Simulation summary

crystal  case  theory  remark  energy of the final state relative to the neutral passivated site alone and a hole at the valence edge of Ge [eV]
a Ge dangling bond (backed by three Ge) near the interface of HfO2 on Ge(001)  0.6 Å into the Ge from interface 1, the upper (001) face of Ge against HfO2, total charge +1, reaction: Ge-H → bare Ge + H in a nearby bond  HISS  one path at one site in one model; an end point may not be fully relaxed; may include a change elsewhere in the stack; not checked against measurements  1.34